Computed values

Compound & Case & Method & Remark & O 1s binding energy (referenced to the vacuum level of the adsorbate-free surface, calibrated to one measured line) [eV] & O 1s relative binding energy (substrate line set to zero) [eV] \\
\hline
amorphous HfO2 with 6.7 OH per nm² & O atom (bonded to C and Ti, and to Hf of the surface; one of 3 alike) of intact adsorbed Ti(OMe)4, coverage 0.84 per nm² & HSE06 ΔSCF on r2SCAN+rVV10 geometries & its lab check passed, but had no case like this; one small patch, and a learned potential made the glass; a bond of the surface opens & 536.06 & 1.71 \\